Crystal	Symmetry	Case	Theory	Remark	Result
gaseous TaS	-	name: tantalum monosulfide	binary-encounter-Bethe (BEB) theory on Hartree-Fock orbitals with an ωB97M-V threshold	not checked against measurements; Hartree-Fock's electronic state may differ from DFT's; a ground state's spin is unsure	electron-impact TICS at 8 eV 0.0750 Å²; electron-impact TICS at 10 eV 0.620 Å²; electron-impact TICS at 12 eV 1.75 Å²; electron-impact TICS at 15 eV 3.75 Å²; electron-impact TICS at 20 eV 6.10 Å²; electron-impact TICS at 30 eV 8.48 Å²
β-gallium(III) oxide	No. 12	V_Ga–V_O center, most stable geometry for each charge state	r2SCAN	the supercell may bias an open shell's anisotropy; not checked against measurements	strain derivative of the formation energy in charge state 0 under tensile biaxial strain in the (001) plane 139 meV/%; strain coefficient of the formation energy for uniaxial stress along [100], tension positive, charge state q = 0 25 meV/%
the gas-phase reaction GeMe3(OAc) → GeMe3 + OAc	-	-	ωB97M(2)//PBE0-D3(BJ)	not checked against measurements	bond dissociation energy at 298 K (as an enthalpy) 439.4 kJ/mol
zinc oxide (ZnO)	-	Ni_Zn defect, charge +1, spin 3/2, about C3v symmetry, nucleus: Ni with 4 O at 1.86 to 1.87 Å, part of the defect and with the most spin	r2SCAN on HSE06 geometries	not checked against measurements	nickel-61 quadrupolar coupling constant CQ -1.00 MHz
YPd2Al	No. 194	structure optimized with r2SCAN	r2SCAN + Boltzmann transport with a constant mean free path	this method missed its lab check; the mean Hall coefficient's sign depends on the scattering that is assumed; the bands' parts of the mean Hall coefficient nearly cancel, so unequal scattering could change even its sign	low-field Hall coefficient R0 for H ∥ a at T = 295 K -1.14 ×10⁻¹⁰ m³/C; ordinary Hall coefficient R0 in the low-field limit (T = 295 K, H ∥ c, negative for electrons) -0.004 ×10⁻¹⁰ m³/C; ordinary Hall effect (OHE) coefficient averaged over orientations at 295 K (weak field, negative for electrons) -0.759 ×10⁻¹⁰ m³/C
a shorted capacitor of tetragonal (P4mm) PbTiO3 (001) between RuO2-ended SrRuO3(001) electrodes	-	13 cation planes thick, ending in PbO, cubic perovskite SrRuO3 strained to fit the film, abrupt single-domain model	r2SCAN+rVV10	not checked against measurements; a band edge is near the Fermi level in r2SCAN+rVV10, so carriers may spill into the film	out-of-plane internal field E_int in the film (positive if parallel to the polarization) -4.4 MV/cm
gas-phase dissociative electron attachment e⁻ + InMe2(NH2) → InMe2 + NH2⁻	-	-	ωB97M-V//ωB97X-D3(BJ)	not checked against measurements	thermodynamic threshold (T = 0 K) 2.63 eV
Si(100)-(2×1) with one OH and one H coadsorbed on each dimer in a non-alternating arrangement along the row	-	C atom (in C6H16HfN2; bonded to 2 H, N and C; one of 2 alike) of the adsorbed product of the step O-H* + O-Hf(NEtMe)3* → (O)2Hf(NEtMe)2* + HNEtMe (earlier: Hf(NEtMe)4 binds at O-H and loses NEtMe as HNEtMe), at a coverage of 0.85/nm²	HSE06 ΔSCF on r2SCAN+rVV10 geometries	its lab check passed, but had no case like this; the product may have lower forms	carbon 1s ionisation energy referred to the adsorbate-free surface's vacuum level after calibration against a single measured line 290.34 eV
aqueous half-reaction [MoO2(H2O)4]²⁺ + H⁺ + e⁻ ⇌ [MoO(OH)(H2O)4]²⁺	-	-	r2SCAN-D4/SMD//B3LYP-D4 with no outer waters	the same calculation in ωB97M-V/SMD missed its lab check; the method's mean absolute error on like measurements is 0.26 V	standard reduction potential vs. SHE 0.27 V
a-InGaZnO (In:Ga:Zn = 1:4:1)	-	Ga atom (bonded to 4 O; to 5 O without the defect; 3.82 Å from the defect) at an O vacancy (charge +2; the missing O was bonded to 3 Ga; nearest metals Ga at 1.8 Å, Ga at 2.1 Å, Ga at 2.3 Å, In at 2.8 Å and Ga at 3.3 Å)	LAK on r2SCAN geometries	such values missed their lab check; a learned potential made the glass; includes a lasting rearrangement of the glass	⁷¹Ga quadrupole coupling C_Q (eQV_zz/h) -14.0 MHz
bare AlN(10-10)	-	C atom (bonded to 2 C and N) of intact adsorbed aniline, coverage 1.08 per nm²	PBEsol ΔSCF on r2SCAN+rVV10 geometries	its lab check passed, but had no case like this; less sure, as electrons probably drifted into a level that the hole pulls down	carbon 1s ionisation energy referred to the adsorbate-free surface's vacuum level after calibration against a single measured line 291.53 eV
V_O defect in the interface region of SiO2 on Si(110)	-	d = 0.9 Å from interface 2 into a-SiO2, local coordination 2 × Si	HSE06	one site in one model	total spin moment in charge state 0 0.00 μB; d_min(Si–Si) across the vacancy, q = 0 2.54 angstrom
amorphous Si3N4, surface groups: 4.3 NH2/nm² + 4.3 NH/nm²	-	reaction [CH3O3S]* + Mo(CO)6 → [CH3O3S]Mo(CO)5* + CO at a full inhibitor layer of methanesulfonic acid (bound by MeSO3H + NH2* → CH3SO3* + NH3; 3.4 per nm²), 1.16 nm² periodic slab model	r2SCAN+rVV10	one patch of a glass that a learned potential made; the slab has a lower form	q_Bader of the reacting O atom at the transition state -1.40 e; q_Bader of the reacting Mo atom at the transition state 1.45 e; q_Bader of the reacting C atom at the transition state 1.19 e
tantalum (Ta)	No. 229	H-N interstitial pair, 108-site cell, d(H–N) = 4.08 Å, 1 host neighbor in common, CN(H–Ta) = 4, CN(N–Ta) = 6	r2SCAN	-	change in relaxation volume upon pair formation -0.1 Å3; maximum host-atom displacement 0.37 angstrom; q_Bader(H) -0.72 e; minimum H-Ta distance 1.92 angstrom; q_Bader(N) -1.78 e; minimum N-Ta distance 2.03 angstrom
C at the coincidence interface of Rh(111) with O-terminated α-quartz SiO2(0001)	-	one solute atom per 0.81 nm², matched at 13:4 surface cells, rotated by 13.9°, SiO2 strained by -1.5% and -1.5%	RPBE	the same calculation in r2SCAN missed its lab check; an idealized interface, with no sites tried inside the SiO2; the fracture surfaces are metastable; the bare oxygen-rich face may have a lower form	Rice-Wang ΔW_sep per solute, solute retained on the cleaved Rh surface (< 0 embrittling) -0.39 eV
reactant-complex minimum on the gas-phase potential energy surface for the silylation MoCl4 + Si2H6 → Mo(SiH3)Cl3 + SiH3Cl	-	in the S = 1 spin state	PBE0-D3(BJ)//ωB97X-D3(BJ)	not checked against measurements	enthalpy change from the free reactants at 298 K -17.0 kJ/mol